Calculated properties

When indium monotelluride (space group #12) is calculated with r2SCAN+D3(BJ), the length of lattice vector a is 18.41 Å, the lattice constant b is 4.323 Å and the length of lattice vector c is 11.05 Å.

We ran r²SCAN on a Na-on-Cu substitution in stannite copper cadmium tin selenide (1 out of 8) and found that its length of lattice vector a is 5.894 Å, its length of lattice vector c is 11.59 Å, its doped-site bond distance d_avg, averaged over the 4 nearest neighbours is 2.710 Å and its volumetric strain based on volume per atom is 2.474 %.